First-principles data

r2SCAN+rVV10 gives one triplet O2 molecule in hydrogenated amorphous carbon (a-C:H, 36 at.% H, C96H54 cell) (static, min.-energy site, 1 cell, d(center–nearest atom) = 2.33 Å in pristine glass, min. contact d(O···H) = 2.41 Å) (remark: the glass is a bond-switching model; the search can miss sites where the gas takes an electron or reacts) a rigid-host harmonic ω_max of the guest of 1520 cm-1, a 2nd highest harmonic frequency from the guest-only partial Hessian of 150 cm-1, a 3rd highest harmonic frequency of the guest (host atoms fixed) of 140 cm-1, a 4th highest harmonic frequency of the guest (host atoms fixed) of 110 cm-1, a 5th highest harmonic frequency of the guest (host atoms fixed) of 80 cm-1 and a 6th highest harmonic frequency of the guest (host atoms fixed) of 60 cm-1. r2SCAN+rVV10 gives one Kr atom in phosphosilicate glass with one P to eight Si (modelled as Si32P4O74) (at one cell's lowest site, centred 3.26 Å from the nearest atom of the undisturbed glass, closest contact Kr to O 3.29 Å, at rest) (remark: the glass is a bond-switching model) a rigid-host harmonic ω_max of the guest of 70 cm-1, a 2nd highest harmonic frequency from the guest-only partial Hessian of 50 cm-1 and a 3rd highest harmonic frequency of the guest (host atoms fixed) of 20 cm-1. r2SCAN+rVV10 predicts that one CH4 molecule in amorphous Si46N32C26H28 (SiCN:H, [H] = 21 at.%) (at rest in the lowest-energy site of one cell, centered 2.46 Å from the nearest atom of the pristine glass, shortest H–H contact 2.21 Å) (remark: the glass is a bond-switching model; for the intact gas, which may also react with the glass) has a 13th highest harmonic frequency of the guest (host atoms fixed) of 130 cm-1 and a 14th highest harmonic frequency of the guest (host atoms fixed) of 100 cm-1. r2SCAN+rVV10 gives one HF molecule in hydrogenated amorphous Si network (H12Si108) in which 10% of the atoms are H (at rest in the lowest-energy site of one cell, centered 2.43 Å from the nearest atom of the pristine glass, shortest H–H contact 1.60 Å) (remark: a learned potential made the glass; for the intact gas, which may also react with the glass) a rigid-host harmonic ω_max of the guest of 3710 cm-1, a 2nd highest harmonic frequency from the guest-only partial Hessian of 390 cm-1, a 3rd highest harmonic frequency of the guest (host atoms fixed) of 380 cm-1, a 4th highest harmonic frequency of the guest (host atoms fixed) of 120 cm-1, a 5th highest harmonic frequency of the guest (host atoms fixed) of 50 cm-1 and a 6th highest harmonic frequency of the guest (host atoms fixed) of 40 cm-1. r2SCAN+rVV10 predicts that one H2O molecule in amorphous Ta2O5 (at one cell's lowest site, centred 2.08 Å from the nearest atom of the undisturbed glass, closest contact H to O 1.52 Å, at rest) (remark: a learned potential made the glass; for the intact gas, which may also react with the glass) has a rigid-host harmonic ω_max of the guest of 3270 cm-1, a 2nd highest harmonic frequency from the guest-only partial Hessian of 2630 cm-1, a 3rd highest harmonic frequency of the guest (host atoms fixed) of 1570 cm-1, a 4th highest harmonic frequency of the guest (host atoms fixed) of 980 cm-1, a 5th highest harmonic frequency of the guest (host atoms fixed) of 820 cm-1 and a 6th highest harmonic frequency of the guest (host atoms fixed) of 570 cm-1. r2SCAN+rVV10 gives one CO molecule in organosilicate glass (SiCOH) with one methyl group to three Si (modelled as Si30C10O55H30) (at one cell's bottleneck, centred 1.69 Å from the nearest atom of the undisturbed glass, closest contact O to H 2.41 Å, at the transition state) (remark: the glass is a bond-switching model) a rigid-host harmonic ω_max of the guest of 2170 cm-1, a 2nd highest harmonic frequency from the guest-only partial Hessian of 210 cm-1, a 3rd highest harmonic frequency of the guest (host atoms fixed) of 170 cm-1, a 4th highest harmonic frequency of the guest (host atoms fixed) of 140 cm-1 and a 5th highest harmonic frequency of the guest (host atoms fixed) of 120 cm-1. r2SCAN+rVV10 gives one H2 molecule in densified a-SiO2 (at the TS, bottleneck of one cell, ring = 10 Si + 10 O, d(bottleneck center–nearest atom) = 1.84 Å in the unperturbed host, guest–host d_min = 2.16 Å for H···O) (remark: the glass is a bond-switching model) a rigid-host harmonic ω_max of the guest of 4490 cm-1, a 2nd highest harmonic frequency from the guest-only partial Hessian of 900 cm-1, a 3rd highest harmonic frequency of the guest (host atoms fixed) of 610 cm-1, a 4th highest harmonic frequency of the guest (host atoms fixed) of 450 cm-1 and a 5th highest harmonic frequency of the guest (host atoms fixed) of 200 cm-1. r2SCAN+rVV10 gives one He atom in a-SiOCN containing 11 at.% H (Si40O40N18C10H14 cell) (static, min.-energy site, 1 cell, d(center–nearest atom) = 2.85 Å in pristine glass, min. contact d(He···H) = 2.84 Å) (remark: the glass is a bond-switching model) a rigid-host harmonic ω_max of the guest of 80 cm-1. r2SCAN+rVV10 predicts that one HF molecule in porous low-k organosilicate glass (SiCOH) with two methyl groups per three Si atoms (simulated as Si27C18O45H54) (static, min.-energy site, 1 cell, d(center–nearest atom) = 2.24 Å in pristine glass, min. contact d(H···O) = 1.64 Å) (remark: the glass is a bond-switching model) has a rigid-host harmonic ω_max of the guest of 3420 cm-1, a 2nd highest harmonic frequency from the guest-only partial Hessian of 840 cm-1, a 3rd highest harmonic frequency of the guest (host atoms fixed) of 710 cm-1, a 4th highest harmonic frequency of the guest (host atoms fixed) of 190 cm-1, a 5th highest harmonic frequency of the guest (host atoms fixed) of 90 cm-1 and a 6th highest harmonic frequency of the guest (host atoms fixed) of 50 cm-1. r2SCAN+rVV10 predicts that one CH4 molecule in borophosphosilicate glass (Si28B6P4O75, B:P:Si = 3:2:14) (static, min.-energy site, 1 cell, d(center–nearest atom) = 2.97 Å in pristine glass, min. contact d(H···O) = 2.52 Å) (remark: the glass is a bond-switching model) has a 7th highest harmonic frequency of the guest (host atoms fixed) of 1330 cm-1, a 8th highest harmonic frequency of the guest (host atoms fixed) of 1310 cm-1, a 9th highest harmonic frequency of the guest (host atoms fixed) of 1310 cm-1, a 10th highest harmonic frequency of the guest (host atoms fixed) of 290 cm-1, a 11th highest harmonic frequency of the guest (host atoms fixed) of 200 cm-1 and a 12th highest harmonic frequency of the guest (host atoms fixed) of 160 cm-1. r2SCAN+rVV10 predicts that one NO molecule in amorphous Si36N22C28H54 (SiCN:H, [H] = 39 at.%) (at one cell's bottleneck, in a ring of 13 Si, 10 C and 3 N atoms, centred 1.89 Å from the nearest atom of the undisturbed glass, closest contact N to H 2.14 Å, at the transition state) (remark: the glass is a bond-switching model; the search can miss sites where the gas takes an electron or reacts) has a rigid-host harmonic ω_max of the guest of 1950 cm-1, a 2nd highest harmonic frequency from the guest-only partial Hessian of 220 cm-1, a 3rd highest harmonic frequency of the guest (host atoms fixed) of 170 cm-1, a 4th highest harmonic frequency of the guest (host atoms fixed) of 150 cm-1 and a 5th highest harmonic frequency of the guest (host atoms fixed) of 110 cm-1. r2SCAN+rVV10 gives one He atom in organosilicate glass (SiCOH) with 25% of the bridging O atoms replaced by CH2 (Si32C16O48H32 supercell) (saddle-point configuration at one amorphous cell's bottleneck, nearest atom 1.88 Å from the bottleneck center in the gas-free matrix, minimum penetrant–matrix distance He–H 2.03 Å) (remark: the glass is a bond-switching model) a rigid-host harmonic ω_max of the guest of 310 cm-1 and a 2nd highest harmonic frequency from the guest-only partial Hessian of 120 cm-1. r2SCAN+rVV10 gives one HCl molecule in sp²-bonded amorphous BN (static, min.-energy site, 1 cell, d(center–nearest atom) = 3.25 Å in pristine glass, min. contact d(H···N) = 2.16 Å) (remark: the glass is a bond-switching model; for the intact gas, which may also react with the glass) a rigid-host harmonic ω_max of the guest of 2550 cm-1, a 2nd highest harmonic frequency from the guest-only partial Hessian of 510 cm-1, a 3rd highest harmonic frequency of the guest (host atoms fixed) of 430 cm-1, a 4th highest harmonic frequency of the guest (host atoms fixed) of 100 cm-1, a 5th highest harmonic frequency of the guest (host atoms fixed) of 60 cm-1 and a 6th highest harmonic frequency of the guest (host atoms fixed) of 60 cm-1. r2SCAN+rVV10 gives one H2O molecule in Al2O3 in non-crystalline form (static, min.-energy site, 1 cell, d(center–nearest atom) = 1.75 Å in pristine glass, min. contact d(H···O) = 1.36 Å) (remark: a learned potential made the glass; bonds of the glass change; for the intact gas, which may also react with the glass) a rigid-host harmonic ω_max of the guest of 2410 cm-1, a 2nd highest harmonic frequency from the guest-only partial Hessian of 1970 cm-1, a 3rd highest harmonic frequency of the guest (host atoms fixed) of 1620 cm-1, a 4th highest harmonic frequency of the guest (host atoms fixed) of 1300 cm-1, a 5th highest harmonic frequency of the guest (host atoms fixed) of 1110 cm-1 and a 6th highest harmonic frequency of the guest (host atoms fixed) of 1020 cm-1. r2SCAN+rVV10 predicts that one H2 molecule in amorphous Si4O5N2 (at one cell's lowest site, centred 2.89 Å from the nearest atom of the undisturbed glass, closest contact H to O 2.73 Å, at rest) (remark: a learned potential made the glass) has a rigid-host harmonic ω_max of the guest of 4340 cm-1, a 2nd highest harmonic frequency from the guest-only partial Hessian of 330 cm-1, a 3rd highest harmonic frequency of the guest (host atoms fixed) of 300 cm-1, a 4th highest harmonic frequency of the guest (host atoms fixed) of 260 cm-1, a 5th highest harmonic frequency of the guest (host atoms fixed) of 180 cm-1 and a 6th highest harmonic frequency of the guest (host atoms fixed) of 120 cm-1. r2SCAN+rVV10 predicts that one CH4 molecule in a-SiBCN containing 8 at.% H (Si28B24N54C8H10 cell) (at one cell's bottleneck, in a ring of 5 Si, 3 B, 2 C and 6 N atoms, centred 1.58 Å from the nearest atom of the undisturbed glass, closest contact H to B 1.81 Å, at the transition state) (remark: the glass is a bond-switching model; for the intact gas, which may also react with the glass) has a 13th highest harmonic frequency of the guest (host atoms fixed) of 360 cm-1 and a 14th highest harmonic frequency of the guest (host atoms fixed) of 200 cm-1. r2SCAN+rVV10 gives one NH3 molecule in organosilicate glass (SiCOH) with one methyl group to each Si (modelled as Si22C22O33H66) (at one cell's bottleneck, centred 1.61 Å from the nearest atom of the undisturbed glass, closest contact H to H 1.97 Å, at the transition state) (remark: the glass is a bond-switching model; one of the path's saddles is unconfirmed, so the barrier may be too low; a lower path may be missing; the top is approximate, as no saddle converged) a 7th highest harmonic frequency of the guest (host atoms fixed) of 330 cm-1, a 8th highest harmonic frequency of the guest (host atoms fixed) of 280 cm-1, a 9th highest harmonic frequency of the guest (host atoms fixed) of 240 cm-1, a 10th highest harmonic frequency of the guest (host atoms fixed) of 190 cm-1 and a 11th highest harmonic frequency of the guest (host atoms fixed) of 130 cm-1. r2SCAN+rVV10 predicts that one He atom in ZrSiO4 in non-crystalline form (transition state at the bottleneck of one cell, in a ring of 2 Zr, 4 Si and 6 O atoms, centered 1.8 Å from the nearest atom of the unperturbed glass, shortest contact He–O 2.10 Å) (remark: a learned potential made the glass) has a rigid-host harmonic ω_max of the guest of 700 cm-1 and a 2nd highest harmonic frequency from the guest-only partial Hessian of 480 cm-1. r2SCAN+rVV10 predicts that one Kr atom in fluorosilicate glass (SiOF) with 7% F (modelled as Si36F8O68) (at one cell's lowest site, centred 3.07 Å from the nearest atom of the undisturbed glass, closest contact Kr to F 3.13 Å, at rest) (remark: the glass is a bond-switching model) has a rigid-host harmonic ω_max of the guest of 70 cm-1, a 2nd highest harmonic frequency from the guest-only partial Hessian of 60 cm-1 and a 3rd highest harmonic frequency of the guest (host atoms fixed) of 30 cm-1. r2SCAN+rVV10 gives one He atom in amorphous Zr2Al2O7 (at one cell's bottleneck, in a ring of 1 Al, 3 Zr and 4 O atoms, centred 1.63 Å from the nearest atom of the undisturbed glass, closest contact He to O 1.90 Å, at the transition state) (remark: a learned potential made the glass) a rigid-host harmonic ω_max of the guest of 980 cm-1 and a 2nd highest harmonic frequency from the guest-only partial Hessian of 440 cm-1. r2SCAN+rVV10 predicts that one He atom in Si2N2O in non-crystalline form (static, min.-energy site, 1 cell, d(center–nearest atom) = 2.75 Å in pristine glass, min. contact d(He···O) = 2.76 Å) (remark: a learned potential made the glass) has a rigid-host harmonic ω_max of the guest of 180 cm-1, a 2nd highest harmonic frequency from the guest-only partial Hessian of 160 cm-1 and a 3rd highest harmonic frequency of the guest (host atoms fixed) of 110 cm-1. r2SCAN+rVV10 predicts that one H2 molecule in Al2SiO5 in non-crystalline form (transition state at the bottleneck of one cell, in a ring of 2 Al, 3 Si and 5 O atoms, centered 1.64 Å from the nearest atom of the unperturbed glass, shortest contact H–O 2.00 Å) (remark: a learned potential made the glass) has a rigid-host harmonic ω_max of the guest of 4490 cm-1, a 2nd highest harmonic frequency from the guest-only partial Hessian of 1040 cm-1, a 3rd highest harmonic frequency of the guest (host atoms fixed) of 780 cm-1, a 4th highest harmonic frequency of the guest (host atoms fixed) of 470 cm-1 and a 5th highest harmonic frequency of the guest (host atoms fixed) of 350 cm-1. r2SCAN+rVV10 gives one He atom in HfO2 in non-crystalline form (guest at the transition state, in the ring of 5 Hf and 5 O forming one cell's bottleneck, centered 0.93 Å from the nearest atom of the guest-free glass, with a closest He–Hf contact of 1.95 Å) (remark: a learned potential made the glass; bonds of the glass change) a rigid-host harmonic ω_max of the guest of 970 cm-1 and a 2nd highest harmonic frequency from the guest-only partial Hessian of 240 cm-1. r2SCAN+rVV10 gives one NH3 molecule in hydrogenated amorphous silicon carbide (SiC:H) with 42% H (modelled as Si40C44H60) (at one cell's lowest site, centred 2.15 Å from the nearest atom of the undisturbed glass, closest contact H to H 1.98 Å, at rest) (remark: the glass is a bond-switching model) a rigid-host harmonic ω_max of the guest of 3590 cm-1, a 2nd highest harmonic frequency from the guest-only partial Hessian of 3560 cm-1, a 3rd highest harmonic frequency of the guest (host atoms fixed) of 3440 cm-1, a 4th highest harmonic frequency of the guest (host atoms fixed) of 1630 cm-1, a 5th highest harmonic frequency of the guest (host atoms fixed) of 1620 cm-1 and a 6th highest harmonic frequency of the guest (host atoms fixed) of 1080 cm-1. r2SCAN+rVV10 predicts that one triplet O2 molecule in a-SiO2 (1 OH per 6 Si, Si36O75H6 supercell) (at one cell's bottleneck, in a ring of 11 Si and 11 O atoms, centred 1.69 Å from the nearest atom of the undisturbed glass, closest contact O to O 2.45 Å, at the transition state) (remark: the glass is a bond-switching model; the search can miss sites where the gas takes an electron or reacts) has a rigid-host harmonic ω_max of the guest of 1620 cm-1, a 2nd highest harmonic frequency from the guest-only partial Hessian of 290 cm-1, a 3rd highest harmonic frequency of the guest (host atoms fixed) of 270 cm-1, a 4th highest harmonic frequency of the guest (host atoms fixed) of 160 cm-1 and a 5th highest harmonic frequency of the guest (host atoms fixed) of 130 cm-1. r2SCAN+rVV10 gives one He atom in Al3O3N in non-crystalline form (at one cell's bottleneck, in a ring of 4 Al, 1 N and 3 O atoms, centred 1.7 Å from the nearest atom of the undisturbed glass, closest contact He to Al 1.87 Å, at the transition state) (remark: a learned potential made the glass) a rigid-host harmonic ω_max of the guest of 890 cm-1 and a 2nd highest harmonic frequency from the guest-only partial Hessian of 640 cm-1.